[r2SCAN meta-GGA] FePdPt3 (space group Cm, No. 8): magnetic moment = 1.0 μB/atom
[DFT-LDA] MnCo3 (space group R-3m), (0001) surface, 3.9 Å film: magnetic moment = 2.1 μB/atom
[r2SCAN meta-GGA] HfZrV2Se8 (space group C2/m, No. 12): magnetic moment = 0.2 μB/atom
[r2SCAN meta-GGA] BaMnRhP2 (space group I-4m2, No. 119), (100) surface, 7.8 Å film: magnetic moment = 0.6 μB/atom